Simulation summary

With PBE+D3(BJ), we obtain for Sb2OTe2 (C2/m) a V/N of 26.3 Å3/atom.